First-principles data

compound; symmetry; method; me* [m_e]
lead magnesium tin telluride (Pb₂MgSnTe₄); R3̄m, rhombohedral; HSE06; 0.16
AlGa₂P₂Sb; Cm, monoclinic; r²SCAN; 0.26
niobium molybdenum oxide (Nb₂MoO₈); P1, triclinic; GGA-PBEsol; 0.91
ordered AgGe₀.₅Si₀.₅Se₂; Fmm2, orthorhombic; rMS-RPBEl; 0.33